Sr2Pt6GeAs (space group C2/m) by r²SCAN -> electrons per atom (filled shells, Pt 5d) 9.1, band centre from the Fermi level (filled shells, Pt 5d) -3.22 eV, electrons per atom (filled shells, Ge 4s) 1.4, band centre from the Fermi level (filled shells, Ge 4s) -9.90 eV, electrons per atom (filled shells, Ge 4p) 3.0, band centre from the Fermi level (filled shells, Ge 4p) -4.16 eV
Mg3In2I8 (space group C2/m) by r2SCAN+rVV10 -> electrons per atom (filled shells, In 5s) 2.0, band centre from the valence band top (filled shells, In 5s) -2.81 eV, electrons per atom (filled shells, In 5p) 0.9, electrons per atom (filled shells, I 5p) 5.5, band centre from the valence band top (filled shells, I 5p) -2.27 eV
Tl2CeCu2S4 (space group C2/m) by r²SCAN -> electrons per atom (filled shells, Tl 6s) 1.9, band centre from the valence band top (filled shells, Tl 6s) -4.92 eV, electrons per atom (filled shells, Tl 6p) 0.9, electrons per atom (filled shells, Ce 5d) 2.2, electrons per atom (filled shells, Ce 4f) 1.1, band centre from the valence band top (filled shells, Ce 4f) -1.19 eV
Ba2Pd5In4 (space group Fmmm) by r²SCAN -> electrons per atom (filled shells, Ba 5p) 5.9, band centre from the Fermi level (filled shells, Ba 5p) -13.93 eV, electrons per atom (filled shells, Pd 4d) 9.4, band centre from the Fermi level (filled shells, Pd 4d) -2.94 eV, electrons per atom (filled shells, In 5s) 1.3, band centre from the Fermi level (filled shells, In 5s) -5.77 eV
ZrSnO4 (space group C2/c) by r²SCAN -> electrons per atom (filled shells, Zr 4d) 1.7, band centre from the valence band top (filled shells, Zr 4d) -3.00 eV, electrons per atom (filled shells, Sn 5s) 0.6, band centre from the valence band top (filled shells, Sn 5s) -6.21 eV, electrons per atom (filled shells, Sn 5p) 0.9, band centre from the valence band top (filled shells, Sn 5p) -3.77 eV
Nb6FeGa2 (space group P-62m) by r²SCAN -> electrons per atom (filled shells, Nb 4d) 4.2, band centre from the Fermi level (filled shells, Nb 4d) -1.95 eV, electrons per atom (filled shells, Fe 3d) 6.8, band centre from the Fermi level (filled shells, Fe 3d) -2.25 eV, electrons per atom (filled shells, Ga 4s) 1.0, band centre from the Fermi level (filled shells, Ga 4s) -6.90 eV
Y2RhSn4 (space group Amm2) by r²SCAN -> electrons per atom (filled shells, Y 4d) 2.1, band centre from the Fermi level (filled shells, Y 4d) -2.24 eV, electrons per atom (filled shells, Rh 4d) 8.5, band centre from the Fermi level (filled shells, Rh 4d) -2.79 eV, electrons per atom (filled shells, Sn 5s) 1.4, band centre from the Fermi level (filled shells, Sn 5s) -7.70 eV
Sc4Hf3O12 (space group P-1) by r²SCAN -> electrons per atom (filled shells, Sc 3d) 1.2, band centre from the valence band top (filled shells, Sc 3d) -2.47 eV, electrons per atom (filled shells, Hf 5d) 1.7, band centre from the valence band top (filled shells, Hf 5d) -3.10 eV, electrons per atom (filled shells, O 2p) 5.0, band centre from the valence band top (filled shells, O 2p) -2.02 eV